[DFT-PBE] V5Co4As4 in I4/m, #87: volume per atom = 13 A^3/atom
[DFT-r2SCAN] HgSbSe2S, sheet: electron effective mass = 0.19 m_e
[rigid-ion Morse (force field)] Ba2ZrSnO6 in Fm-3m, +2% biaxial strain in the (001) plane: E_strain = 11.46 meV per atom, average in-plane stress (σ_xx + σ_yy)/2 (tensile > 0) = 6.089 GPa
[DFT-PBEsol] Hf2Zr5CN6 in Cm, #8, ε_biax = -1.2% in the (001) plane: unit cell dimension a = 13.88 Å, lattice constant b = 3.179 Å, cell length c = 7.945 Å, D_calc = 9.271 g/cm³, mean nearest-neighbor separation = 2.235 Å, minimum distance from Zr to its nearest neighbors = 2.242 Å
[DFT-r2SCAN] MnCoPd3Pt3 in P-4m2, #115, in the MnCoPd3Ni3 lattice: magnetization M = 0.9 μB/atom
[PBE+U] Gd5Ge2Sb2 in Cmce, #64: volume per atom = 27 A^3/atom
[GFN1-xTB (tight binding)] BiTe in Fm-3m, +1.5% biaxial strain in the (110) plane: E_strain = 2.643 meV per atom, average in-plane stress (σ_xx + σ_yy)/2 (tensile > 0) = 0.963 GPa
[DFT-r2SCAN] HfVN2 in P-6m2, #187: density of states within about 0.4 eV of the Fermi energy = 0.481 states/eV per atom